Relaxed structures from a DFT study of Cu on Si's site at the Si core of the basal 90° Shockley partial in SiC (P63mc)

They can include metastable forms and reference structures, such as a clean host or a free molecule. Learned potentials proposed many of the starting structures, and made any amorphous part.

The defect in the dipole's cell (C448CuSi447, charge -1), relaxed in r2SCAN:
896
Lattice="19.5304 -20.1947 -1.4829 17.7455 20.1947 1.5496 0 0 12.3107" pbc="T T T"
C 7.008 -2.978 -0.085
Si 5.329 -2.254 -0.103
C 19.095 -17.97 -0.029
Si 20.894 -17.347 -0.032
C 20.981 -15.453 -0.009
C 15.685 -15.422 -0.009
Si 17.458 -14.801 -0.005
Si 22.774 -14.829 -0.003
C 17.499 -12.907 0.015
C 22.813 -12.925 0.022
Si 15.737 -12.273 0.016
Si 21.04 -12.288 0.021
Si 26.388 -12.317 0.045
C 10.431 -10.41 0.024
C 15.737 -10.393 0.034
C 21.052 -10.394 0.04
Si 13.964 -9.774 0.034
Si 19.273 -9.759 0.041
Si 24.619 -9.751 0.048
C 8.648 -7.948 0.005
Si 10.421 -7.354 0.037
C 31.805 -5.315 0.033
Si 6.933 -4.852 -0.033
Si 28.169 -4.576 0.037
C 33.716 -2.805 0.001
C 28.155 -2.614 0.005
Si 31.938 -2.148 -0.007
C 26.398 -10.402 0.051
C 13.942 -7.896 0.051
C 19.251 -7.863 0.059
C 24.614 -7.838 0.062
C 29.972 -7.83 0.052
Si 15.698 -7.256 0.06
Si 21.024 -7.23 0.064
Si 26.397 -7.18 0.064
C 10.412 -5.505 0.061
C 15.646 -5.372 0.083
C 20.97 -5.34 0.083
C 26.379 -5.266 0.076
Si 12.14 -4.817 0.083
Si 17.396 -4.725 0.087
Si 22.743 -4.692 0.09
C 12.084 -2.931 0.13
C 17.281 -2.833 0.11
C 22.63 -2.799 0.118
Si 15.487 -2.217 0.121
Si 20.806 -2.185 0.113
Si 26.194 -2.052 0.122
C 15.261 -0.333 0.149
C 20.591 -0.302 0.134
Si 18.786 0.322 0.125
Si 10.32 -2.407 0.156
C 25.765 -0.274 0.184
Si 13.434 0.279 0.195
Si 24.063 0.357 0.159
C 9.898 -0.573 0.452
C 8.308 -0.558 1.1
C 4.432 -2.875 1.448
Si 7.889 -2.391 1.441
C 2.925 -0.319 1.414
C 29.438 -0.171 1.381
Si 4.754 0.292 1.366
C 4.935 2.182 1.43
Si 6.777 2.766 1.438
Si 18.235 -17.333 1.512
C 23.655 -15.474 1.532
C 18.325 -15.441 1.531
Si 14.833 -14.771 1.535
Si 20.107 -14.813 1.534
Si 7.766 -7.349 1.537
C 7.778 -5.492 1.52
C 30.968 -2.745 1.539
Si 2.707 -2.214 1.452
Si 34.654 -2.183 1.532
Si 29.15 -2.058 1.524
C 34.86 -0.29 1.501
Si 36.668 0.334 1.507
Si 31.327 0.41 1.466
C 31.564 2.286 1.514
Si 33.344 2.884 1.522
Si 28.162 3.031 1.522
C 6.82 4.674 1.494
C 28.203 4.892 1.544
Si 29.955 5.465 1.543
Si 10.429 10.436 1.543
C 15.798 12.311 1.532
C 21.099 12.284 1.534
Si 17.582 12.932 1.528
Si 22.871 12.887 1.534
Si 12.237 12.976 1.531
C 17.639 14.826 1.508
C 22.906 14.765 1.511
Si 14.088 15.489 1.507
Si 19.43 15.452 1.502
C 19.547 17.35 1.471
Si 17.801 17.996 1.475
C 14.86 -12.888 1.553
C 20.15 -12.915 1.556
C 25.488 -12.949 1.577
Si 13.094 -12.264 1.554
Si 18.383 -12.282 1.557
Si 23.711 -12.298 1.567
C 13.09 -10.398 1.57
C 18.389 -10.393 1.575
C 23.724 -10.394 1.582
Si 11.314 -9.803 1.566
Si 16.614 -9.762 1.577
Si 21.942 -9.756 1.582
Si 27.29 -9.751 1.593
C 11.303 -7.94 1.577
C 16.589 -7.873 1.595
C 21.928 -7.854 1.599
C 27.295 -7.827 1.599
Si 13.055 -7.295 1.592
Si 18.354 -7.241 1.601
Si 23.707 -7.212 1.604
Si 29.076 -7.175 1.589
C 13.02 -5.421 1.618
C 18.297 -5.354 1.622
C 23.667 -5.317 1.622
C 29.087 -5.248 1.577
Si 9.541 -4.916 1.601
Si 14.754 -4.75 1.627
Si 20.058 -4.713 1.626
Si 30.908 -4.654 1.567
Si 25.448 -4.646 1.628
C 19.94 -2.821 1.648
Si 18.134 -2.201 1.65
C 10.512 2.085 1.647
C 15.946 2.202 1.646
C 21.269 2.228 1.638
C 26.48 2.458 1.589
Si 12.309 2.768 1.645
Si 17.713 2.835 1.635
Si 23.018 2.867 1.63
C 12.24 4.671 1.602
C 17.621 4.725 1.607
C 22.932 4.758 1.604
Si 8.627 5.285 1.56
Si 14.025 5.33 1.601
Si 19.388 5.362 1.602
Si 24.678 5.426 1.591
C 8.636 7.216 1.554
C 13.994 7.238 1.577
C 19.343 7.257 1.58
C 24.647 7.303 1.576
C 29.964 7.335 1.562
Si 12.206 7.863 1.569
Si 17.563 7.878 1.576
Si 22.875 7.892 1.576
Si 28.184 7.924 1.564
C 12.207 9.776 1.551
C 17.551 9.771 1.556
C 22.857 9.767 1.561
Si 15.777 10.408 1.551
Si 21.09 10.396 1.554
Si 26.398 10.382 1.565
C 9.556 -3.085 1.666
C 14.653 -2.857 1.658
C 25.361 -2.756 1.672
Si 12.87 -2.259 1.679
Si 23.511 -2.155 1.661
C 17.929 -0.316 1.664
C 23.259 -0.28 1.711
Si 16.116 0.309 1.678
Si 21.457 0.336 1.676
C 12.58 -0.376 1.761
Cu 26.717 0.483 1.794
Si 10.708 0.186 1.891
Si 7.49 0.206 2.747
C 5.616 -0.36 2.877
Si 28.768 0.603 2.94
C 19.097 -17.97 3.047
Si 20.895 -17.347 3.045
Si 6.933 -4.852 3.044
C 7.008 -2.978 2.993
Si 5.329 -2.254 2.974
C 32.197 -0.256 2.994
Si 2.065 0.32 2.962
Si 34.008 0.352 3.031
C 7.685 2.104 2.967
C 2.236 2.212 2.984
Si 4.052 2.824 2.978
Si 5.929 5.33 3.034
C 14.969 14.844 3.048
C 20.286 14.808 3.045
Si 22.067 15.422 3.041
Si 16.771 15.467 3.043
C 16.884 17.365 3.019
C 20.981 -15.453 3.069
C 15.69 -15.421 3.07
Si 17.461 -14.8 3.073
Si 22.774 -14.829 3.074
C 17.5 -12.906 3.093
C 22.814 -12.925 3.1
Si 15.738 -12.272 3.095
Si 21.041 -12.288 3.099
Si 26.389 -12.318 3.123
C 10.43 -10.41 3.102
C 15.738 -10.392 3.112
C 21.052 -10.394 3.117
C 26.399 -10.403 3.129
Si 13.964 -9.774 3.112
Si 19.273 -9.76 3.118
Si 24.618 -9.752 3.126
C 8.648 -7.948 3.082
C 13.942 -7.896 3.129
C 19.251 -7.864 3.136
C 24.614 -7.839 3.14
C 29.971 -7.83 3.13
Si 10.42 -7.354 3.115
Si 15.698 -7.256 3.137
Si 21.024 -7.231 3.141
Si 26.398 -7.184 3.142
C 10.412 -5.505 3.139
C 31.805 -5.314 3.107
Si 28.181 -4.595 3.121
C 33.719 -2.806 3.076
C 28.179 -2.651 3.099
Si 31.944 -2.146 3.064
C 34.194 2.241 3.056
C 29.005 2.424 3.07
Si 9.546 2.691 3.138
Si 25.63 2.945 3.129
Si 30.76 2.96 3.064
C 9.529 4.624 3.117
C 14.94 4.709 3.145
C 20.284 4.736 3.144
C 25.56 4.831 3.133
C 30.815 4.83 3.082
Si 11.323 5.295 3.131
Si 16.716 5.352 3.14
Si 22.043 5.376 3.136
Si 27.309 5.469 3.088
C 11.312 7.218 3.109
C 16.674 7.251 3.117
C 22 7.266 3.118
C 27.3 7.334 3.102
Si 9.531 7.863 3.094
Si 14.887 7.872 3.113
Si 20.225 7.881 3.115
Si 25.524 7.912 3.111
C 9.537 9.784 3.083
C 14.882 9.772 3.093
C 20.208 9.767 3.096
C 25.513 9.777 3.105
Si 13.104 10.416 3.087
Si 18.439 10.403 3.091
Si 23.739 10.386 3.097
C 13.124 12.329 3.071
C 18.456 12.3 3.07
C 23.739 12.261 3.078
Si 14.916 12.947 3.067
Si 20.233 12.918 3.068
C 15.646 -5.373 3.161
C 20.97 -5.341 3.16
C 26.384 -5.273 3.157
Si 12.139 -4.817 3.161
Si 17.395 -4.726 3.165
Si 22.743 -4.694 3.166
C 12.084 -2.931 3.208
C 17.281 -2.834 3.187
C 22.629 -2.804 3.192
Si 10.32 -2.406 3.233
Si 15.486 -2.218 3.198
Si 20.808 -2.189 3.188
Si 26.271 -2.096 3.209
C 15.26 -0.333 3.225
C 20.596 -0.306 3.203
Si 18.789 0.322 3.198
Si 24.184 0.371 3.221
C 13.25 2.171 3.197
C 18.619 2.214 3.176
C 23.912 2.254 3.17
Si 15.027 2.817 3.18
Si 20.376 2.847 3.169
Si 13.433 0.279 3.273
C 26.033 -0.287 3.444
C 9.897 -0.573 3.53
C 8.308 -0.558 4.178
C 29.596 -0.19 4.432
Si 4.754 0.292 4.444
C 4.432 -2.875 4.526
Si 7.888 -2.391 4.519
Si 2.707 -2.214 4.53
C 2.924 -0.318 4.492
Si 31.392 0.396 4.53
C 4.935 2.182 4.508
Si 6.776 2.766 4.516
C 19.547 17.35 4.548
C 17.996 19.892 4.526
Si 18.24 -17.332 4.59
C 23.655 -15.474 4.609
C 18.328 -15.441 4.609
Si 14.834 -14.771 4.612
Si 20.108 -14.813 4.612
C 14.859 -12.888 4.631
C 20.151 -12.914 4.634
Si 13.092 -12.267 4.632
Si 18.383 -12.282 4.635
Si 23.712 -12.298 4.645
C 13.09 -10.4 4.647
Si 11.314 -9.803 4.644
Si 7.766 -7.349 4.615
C 7.778 -5.492 4.598
Si 30.917 -4.661 4.647
C 30.991 -2.758 4.62
Si 34.657 -2.184 4.608
Si 29.196 -2.06 4.595
C 34.863 -0.289 4.573
Si 36.67 0.334 4.582
C 31.584 2.283 4.591
Si 33.355 2.885 4.6
Si 28.165 3.036 4.626
C 6.82 4.674 4.571
C 28.182 4.883 4.628
Si 8.627 5.285 4.638
Si 29.949 5.46 4.625
C 8.636 7.216 4.632
C 29.957 7.329 4.64
Si 12.206 7.863 4.646
Si 28.181 7.925 4.642
C 12.207 9.776 4.628
C 17.551 9.771 4.633
C 22.857 9.767 4.638
Si 10.429 10.436 4.621
Si 15.777 10.407 4.628
Si 21.09 10.396 4.632
Si 26.398 10.382 4.642
C 15.798 12.311 4.609
C 21.099 12.284 4.611
Si 17.582 12.932 4.606
Si 22.871 12.887 4.612
Si 12.237 12.976 4.607
C 17.639 14.826 4.585
C 22.906 14.765 4.589
Si 14.089 15.489 4.584
Si 19.43 15.452 4.579
Si 17.801 17.996 4.551
C 25.488 -12.95 4.654
C 18.389 -10.393 4.653
C 23.725 -10.394 4.66
Si 16.614 -9.762 4.655
Si 21.942 -9.757 4.66
Si 27.291 -9.752 4.672
C 11.303 -7.94 4.654
C 16.589 -7.873 4.673
C 21.927 -7.856 4.677
C 27.296 -7.828 4.678
Si 13.055 -7.295 4.67
Si 18.354 -7.241 4.678
Si 23.706 -7.215 4.681
Si 29.079 -7.178 4.671
C 13.02 -5.421 4.696
C 18.297 -5.355 4.699
C 23.664 -5.322 4.699
C 29.093 -5.25 4.662
Si 9.541 -4.916 4.679
Si 14.754 -4.75 4.704
Si 20.058 -4.713 4.703
Si 25.446 -4.658 4.708
C 9.556 -3.085 4.744
C 14.653 -2.857 4.735
C 19.939 -2.822 4.723
C 25.36 -2.776 4.743
Si 18.134 -2.202 4.725
Si 23.514 -2.163 4.728
C 17.93 -0.317 4.737
Si 21.466 0.336 4.73
C 10.512 2.085 4.725
C 15.946 2.202 4.722
C 21.273 2.227 4.708
C 26.445 2.38 4.717
Si 12.308 2.768 4.723
Si 17.713 2.835 4.71
Si 23.02 2.866 4.7
C 12.24 4.671 4.68
C 17.621 4.725 4.683
C 22.933 4.756 4.677
Si 14.025 5.33 4.678
Si 19.388 5.362 4.677
Si 24.677 5.426 4.662
C 13.994 7.238 4.654
C 19.342 7.257 4.656
C 24.647 7.303 4.653
Si 17.562 7.878 4.653
Si 22.874 7.892 4.652
Si 12.87 -2.259 4.757
C 12.58 -0.376 4.838
C 23.29 -0.28 4.752
Si 16.116 0.309 4.753
Si 10.708 0.186 4.968
Si 26.656 0.533 4.996
Si 7.49 0.206 5.825
C 5.615 -0.36 5.955
Si 2.064 0.321 6.04
Si 28.829 0.561 5.953
C 7.684 2.104 6.045
C 19.099 -17.97 6.126
Si 20.896 -17.346 6.124
C 20.982 -15.453 6.147
C 15.69 -15.421 6.147
Si 6.933 -4.852 6.122
C 7.008 -2.978 6.071
Si 5.329 -2.254 6.052
Si 31.958 -2.149 6.144
C 32.227 -0.26 6.074
Si 34.024 0.351 6.112
C 2.236 2.212 6.062
C 34.202 2.241 6.135
C 29.02 2.411 6.141
Si 4.052 2.824 6.055
Si 30.769 2.954 6.139
Si 5.929 5.33 6.112
C 13.124 12.329 6.148
C 18.456 12.3 6.148
Si 14.916 12.946 6.144
Si 20.232 12.918 6.146
C 14.97 14.843 6.125
C 20.286 14.808 6.123
Si 22.067 15.422 6.119
Si 16.772 15.467 6.12
C 16.886 17.365 6.095
Si 17.462 -14.8 6.151
Si 22.774 -14.829 6.152
C 17.5 -12.906 6.17
C 22.814 -12.925 6.178
Si 15.737 -12.273 6.172
Si 21.041 -12.288 6.177
Si 26.389 -12.318 6.201
C 10.43 -10.41 6.18
C 15.737 -10.393 6.19
C 21.052 -10.394 6.195
C 26.399 -10.403 6.207
Si 13.964 -9.775 6.19
Si 19.273 -9.759 6.196
Si 24.619 -9.752 6.204
C 8.648 -7.947 6.16
C 13.942 -7.896 6.207
C 19.251 -7.864 6.214
C 24.615 -7.838 6.218
C 29.973 -7.832 6.21
Si 10.421 -7.354 6.193
Si 15.698 -7.256 6.215
Si 21.024 -7.231 6.219
Si 26.4 -7.184 6.221
C 10.412 -5.505 6.216
C 15.646 -5.372 6.238
C 20.97 -5.341 6.238
C 26.385 -5.27 6.236
C 31.81 -5.318 6.187
Si 12.139 -4.816 6.239
Si 17.395 -4.726 6.242
Si 22.742 -4.694 6.242
Si 28.176 -4.581 6.196
C 33.729 -2.811 6.155
C 28.168 -2.608 6.169
Si 9.546 2.691 6.216
Si 20.374 2.847 6.242
Si 25.579 2.969 6.241
C 9.529 4.624 6.195
C 14.94 4.709 6.222
C 20.283 4.735 6.219
C 25.55 4.835 6.209
C 30.817 4.827 6.158
Si 11.323 5.295 6.209
Si 16.716 5.352 6.217
Si 22.041 5.377 6.211
Si 27.302 5.473 6.173
C 11.312 7.218 6.187
C 16.674 7.251 6.195
C 21.999 7.266 6.194
C 27.297 7.335 6.18
Si 9.531 7.863 6.172
Si 14.888 7.872 6.19
Si 20.224 7.881 6.192
Si 25.521 7.914 6.187
C 9.537 9.784 6.161
C 14.883 9.772 6.17
C 20.208 9.767 6.174
C 25.512 9.777 6.182
Si 13.105 10.416 6.164
Si 18.439 10.403 6.169
Si 23.738 10.386 6.174
C 23.738 12.261 6.156
C 12.084 -2.931 6.286
C 17.28 -2.834 6.263
C 22.628 -2.8 6.264
Si 10.32 -2.406 6.311
Si 15.486 -2.218 6.275
Si 20.805 -2.187 6.261
Si 26.218 -2.082 6.282
C 15.26 -0.333 6.301
C 20.601 -0.303 6.268
Si 13.433 0.279 6.349
Si 18.789 0.322 6.268
Si 24.066 0.363 6.334
C 13.25 2.171 6.274
C 18.617 2.214 6.25
C 23.877 2.257 6.258
Si 15.027 2.817 6.256
C 25.846 -0.231 6.468
C 9.897 -0.573 6.607
C 8.308 -0.558 7.256
C 29.627 -0.195 7.503
Si 4.753 0.292 7.522
C 4.432 -2.874 7.603
Si 7.888 -2.391 7.596
Si 2.706 -2.214 7.608
C 2.922 -0.318 7.57
Si 31.406 0.388 7.607
C 4.935 2.182 7.586
Si 6.776 2.766 7.593
C 6.819 4.674 7.649
C 19.547 17.35 7.626
Si 17.802 17.996 7.629
C 17.996 19.892 7.604
Si 18.239 -17.333 7.668
C 23.655 -15.474 7.687
C 18.328 -15.441 7.686
Si 14.831 -14.774 7.688
Si 20.108 -14.813 7.689
C 14.858 -12.89 7.708
C 20.151 -12.915 7.711
C 25.488 -12.949 7.732
Si 13.092 -12.268 7.71
Si 18.383 -12.282 7.713
Si 23.712 -12.298 7.723
C 13.09 -10.4 7.724
C 18.389 -10.393 7.731
C 23.725 -10.394 7.738
Si 11.314 -9.803 7.722
Si 16.614 -9.762 7.732
Si 21.942 -9.756 7.738
Si 27.291 -9.752 7.749
C 11.303 -7.94 7.732
Si 7.766 -7.349 7.692
Si 13.055 -7.294 7.747
Si 29.078 -7.174 7.747
C 7.778 -5.492 7.676
C 29.091 -5.241 7.736
Si 30.919 -4.661 7.724
C 30.995 -2.761 7.695
Si 34.66 -2.185 7.688
Si 29.201 -2.051 7.672
C 34.869 -0.29 7.657
Si 36.672 0.333 7.663
C 31.589 2.278 7.668
Si 33.358 2.884 7.677
Si 28.167 3.026 7.692
C 28.18 4.877 7.702
Si 8.627 5.285 7.716
Si 24.668 5.432 7.744
Si 29.948 5.456 7.701
C 8.637 7.216 7.71
C 13.994 7.238 7.732
C 19.342 7.257 7.734
C 24.644 7.305 7.729
C 29.956 7.327 7.718
Si 12.206 7.862 7.724
Si 17.562 7.878 7.73
Si 22.871 7.893 7.73
Si 28.18 7.926 7.72
C 12.208 9.775 7.706
C 17.551 9.771 7.711
C 22.856 9.768 7.715
Si 10.43 10.435 7.7
Si 15.777 10.407 7.706
Si 21.089 10.396 7.709
Si 26.398 10.383 7.72
C 15.798 12.31 7.686
C 21.098 12.285 7.689
Si 17.582 12.932 7.683
Si 22.87 12.888 7.69
Si 12.239 12.974 7.686
C 17.64 14.826 7.662
C 22.906 14.765 7.666
Si 14.093 15.486 7.662
Si 19.43 15.452 7.657
C 16.589 -7.872 7.751
C 21.927 -7.854 7.755
C 27.297 -7.828 7.756
Si 18.354 -7.241 7.756
Si 23.707 -7.212 7.759
C 13.02 -5.42 7.774
C 18.297 -5.354 7.777
C 23.664 -5.316 7.777
Si 9.541 -4.916 7.757
Si 14.754 -4.75 7.782
Si 20.057 -4.712 7.78
Si 25.445 -4.651 7.783
C 9.556 -3.085 7.821
C 14.654 -2.857 7.813
C 19.939 -2.82 7.798
C 25.349 -2.757 7.817
Si 12.87 -2.259 7.834
Si 18.133 -2.2 7.802
Si 23.489 -2.159 7.812
C 17.929 -0.315 7.811
Si 16.116 0.309 7.829
Si 21.426 0.336 7.821
C 10.513 2.085 7.803
C 15.945 2.202 7.799
C 21.254 2.228 7.79
C 26.434 2.392 7.785
Si 12.309 2.768 7.8
Si 17.712 2.835 7.787
Si 22.995 2.874 7.787
C 12.24 4.671 7.758
C 17.62 4.725 7.76
C 22.925 4.761 7.757
Si 14.026 5.33 7.756
Si 19.388 5.362 7.755
C 12.581 -0.376 7.916
C 23.215 -0.282 7.851
Si 10.708 0.186 8.046
Si 26.619 0.542 8.028
Si 7.49 0.206 8.903
C 5.615 -0.36 9.032
Si 28.818 0.549 8.997
C 7.008 -2.978 9.148
Si 5.329 -2.254 9.13
Si 2.063 0.321 9.12
C 7.684 2.104 9.123
C 2.235 2.212 9.141
Si 4.051 2.824 9.134
C 19.095 -17.97 9.206
Si 20.894 -17.347 9.202
C 20.981 -15.453 9.225
C 15.689 -15.422 9.223
Si 17.46 -14.801 9.228
Si 22.774 -14.829 9.23
C 17.5 -12.907 9.248
Si 15.737 -12.273 9.249
C 8.648 -7.948 9.237
Si 6.933 -4.852 9.2
C 33.728 -2.811 9.233
C 28.164 -2.606 9.242
Si 31.956 -2.149 9.223
C 32.226 -0.262 9.161
Si 34.021 0.351 9.194
C 34.203 2.241 9.213
C 29.008 2.398 9.208
Si 30.763 2.946 9.211
C 30.813 4.821 9.234
Si 5.929 5.33 9.19
Si 27.3 5.471 9.25
Si 9.532 7.862 9.25
C 9.538 9.783 9.239
C 14.883 9.772 9.248
Si 13.105 10.415 9.243
Si 18.439 10.403 9.246
C 13.125 12.327 9.227
C 18.455 12.3 9.226
C 23.738 12.261 9.233
Si 14.917 12.945 9.223
Si 20.232 12.919 9.224
C 14.971 14.841 9.204
C 20.285 14.809 9.201
Si 22.066 15.423 9.197
Si 16.772 15.466 9.198
C 16.888 17.364 9.174
C 22.814 -12.925 9.256
Si 21.041 -12.288 9.254
Si 26.389 -12.318 9.279
C 10.43 -10.41 9.257
C 15.737 -10.393 9.266
C 21.052 -10.394 9.273
C 26.399 -10.402 9.284
Si 13.964 -9.774 9.266
Si 19.273 -9.76 9.274
Si 24.619 -9.751 9.281
C 13.943 -7.895 9.284
C 19.25 -7.864 9.292
C 24.615 -7.837 9.295
C 29.972 -7.83 9.286
Si 10.42 -7.354 9.27
Si 15.698 -7.255 9.293
Si 21.023 -7.231 9.297
Si 26.399 -7.183 9.297
C 10.412 -5.505 9.294
C 15.647 -5.372 9.316
C 20.968 -5.341 9.315
C 26.383 -5.269 9.309
C 31.809 -5.319 9.265
Si 12.139 -4.816 9.316
Si 17.396 -4.725 9.32
Si 22.739 -4.693 9.322
Si 28.174 -4.577 9.273
C 17.282 -2.832 9.342
C 22.619 -2.803 9.346
Si 20.798 -2.185 9.342
C 18.611 2.215 9.33
C 23.866 2.261 9.33
Si 9.546 2.691 9.293
Si 15.028 2.817 9.335
Si 20.366 2.85 9.326
Si 25.569 2.973 9.321
C 9.529 4.624 9.273
C 14.94 4.709 9.3
C 20.28 4.737 9.298
C 25.546 4.839 9.283
Si 11.323 5.295 9.287
Si 16.717 5.351 9.295
Si 22.037 5.38 9.294
C 11.312 7.218 9.265
C 16.674 7.251 9.273
C 21.998 7.269 9.272
C 27.296 7.334 9.257
Si 14.888 7.871 9.268
Si 20.223 7.882 9.27
Si 25.52 7.916 9.265
C 20.207 9.768 9.252
C 25.512 9.778 9.259
Si 23.738 10.387 9.252
C 12.084 -2.931 9.363
Si 10.32 -2.406 9.389
Si 15.487 -2.217 9.353
Si 26.211 -2.075 9.361
C 15.263 -0.332 9.38
C 20.571 -0.303 9.354
Si 13.434 0.279 9.428
Si 18.776 0.322 9.351
Si 24.039 0.366 9.407
C 13.251 2.171 9.352
C 25.825 -0.221 9.497
C 9.898 -0.573 9.685
C 8.308 -0.558 10.333
C 2.924 -0.318 10.648
C 29.599 -0.195 10.579
Si 4.754 0.292 10.6
Si 18.233 -17.334 10.747
C 4.432 -2.875 10.681
Si 7.888 -2.391 10.674
Si 2.707 -2.214 10.686
C 34.854 -0.289 10.744
Si 36.665 0.334 10.745
Si 31.38 0.389 10.682
C 4.935 2.182 10.664
C 31.584 2.277 10.742
Si 6.776 2.766 10.671
C 6.82 4.674 10.727
C 17.639 14.826 10.741
C 22.906 14.765 10.744
Si 14.092 15.486 10.74
Si 19.43 15.453 10.735
C 19.547 17.35 10.705
Si 17.801 17.996 10.708
C 17.993 19.892 10.686
C 23.655 -15.474 10.765
C 18.324 -15.442 10.764
Si 14.831 -14.773 10.764
Si 20.106 -14.814 10.767
C 14.86 -12.889 10.784
C 20.15 -12.915 10.789
C 25.487 -12.949 10.81
Si 13.094 -12.265 10.786
Si 18.382 -12.282 10.79
Si 23.711 -12.298 10.8
C 13.09 -10.398 10.8
C 18.389 -10.394 10.809
C 23.724 -10.394 10.816
Si 11.314 -9.803 10.799
Si 16.614 -9.762 10.809
Si 21.942 -9.757 10.815
Si 27.291 -9.75 10.827
C 11.303 -7.94 10.809
C 16.589 -7.872 10.828
C 21.926 -7.855 10.832
C 27.295 -7.826 10.833
Si 7.766 -7.349 10.77
Si 13.055 -7.295 10.825
Si 18.354 -7.241 10.834
Si 23.705 -7.213 10.837
Si 29.076 -7.173 10.823
C 7.778 -5.492 10.753
C 29.088 -5.242 10.812
Si 9.541 -4.916 10.834
Si 30.915 -4.66 10.8
C 30.988 -2.761 10.771
Si 34.654 -2.184 10.768
Si 29.191 -2.052 10.751
Si 33.352 2.883 10.752
Si 28.157 3.022 10.763
C 12.24 4.671 10.835
C 17.62 4.725 10.84
C 22.925 4.763 10.834
C 28.179 4.875 10.776
Si 8.627 5.285 10.793
Si 14.026 5.33 10.834
Si 19.388 5.363 10.835
Si 24.667 5.437 10.823
Si 29.946 5.455 10.777
C 8.636 7.216 10.788
C 13.994 7.238 10.81
C 19.343 7.257 10.813
C 24.643 7.31 10.805
C 29.956 7.326 10.795
Si 12.206 7.863 10.802
Si 17.563 7.878 10.809
Si 22.871 7.895 10.808
Si 28.18 7.925 10.798
C 12.207 9.776 10.784
C 17.551 9.771 10.789
C 22.856 9.769 10.793
Si 10.429 10.436 10.777
Si 15.777 10.407 10.784
Si 21.089 10.397 10.787
Si 26.398 10.382 10.798
C 15.798 12.31 10.765
C 21.098 12.285 10.767
Si 17.582 12.932 10.762
Si 22.87 12.887 10.767
Si 12.239 12.974 10.764
C 13.02 -5.421 10.851
C 18.297 -5.353 10.855
C 23.662 -5.32 10.854
Si 14.755 -4.749 10.86
Si 20.058 -4.712 10.86
Si 25.442 -4.652 10.854
C 9.556 -3.085 10.899
C 14.654 -2.857 10.891
C 19.94 -2.819 10.882
C 25.344 -2.772 10.883
Si 12.871 -2.259 10.912
Si 18.134 -2.199 10.883
Si 23.492 -2.152 10.889
C 17.928 -0.314 10.897
C 23.194 -0.278 10.922
Si 16.116 0.309 10.911
Si 21.42 0.337 10.896
C 10.513 2.085 10.88
C 15.945 2.202 10.879
C 21.254 2.23 10.868
C 26.423 2.397 10.85
Si 12.309 2.768 10.878
Si 17.711 2.836 10.868
Si 22.999 2.874 10.871
C 12.581 -0.376 10.994
Si 10.708 0.186 11.123
Si 26.574 0.54 11.093
Si 7.49 0.206 11.98
C 5.616 -0.36 12.11
Si 28.742 0.567 12.053
Si 2.064 0.32 12.196
C 7.685 2.104 12.2
C 2.236 2.211 12.218
Si 4.051 2.824 12.211
C 32.174 -0.256 12.256
Si 33.997 0.353 12.28
C 34.191 2.241 12.293
C 29.011 2.404 12.274
Si 30.756 2.95 12.281
C 30.816 4.825 12.309
Si 5.929 5.33 12.267
Si 27.304 5.469 12.33
C 11.312 7.218 12.342
C 27.299 7.335 12.334
Si 9.531 7.863 12.327
Si 14.888 7.872 12.346
Si 20.225 7.881 12.348
Si 25.522 7.912 12.344
C 9.537 9.784 12.316
C 14.883 9.772 12.326
C 20.208 9.768 12.33
C 25.512 9.777 12.337
Si 13.105 10.416 12.321
Si 18.439 10.403 12.324
Si 23.739 10.386 12.33
C 13.125 12.328 12.305
C 18.456 12.3 12.304
C 23.738 12.261 12.311
Si 14.916 12.946 12.301
Si 20.232 12.919 12.301
C 14.97 14.843 12.283
C 20.285 14.809 12.279
Si 22.067 15.422 12.274
Si 16.771 15.467 12.277
C 16.884 17.366 12.253
C 13.25 2.171 12.43
C 18.615 2.215 12.411
C 23.879 2.259 12.405
Si 9.546 2.691 12.371
Si 15.027 2.817 12.413
Si 20.373 2.848 12.406
Si 25.594 2.974 12.405
C 9.529 4.624 12.35
C 14.94 4.709 12.379
C 20.283 4.737 12.379
C 25.545 4.849 12.353
Si 11.323 5.295 12.364
Si 16.716 5.352 12.374
Si 22.042 5.378 12.373
C 16.674 7.251 12.351
C 22 7.268 12.351
C 17.996 19.892 13.762
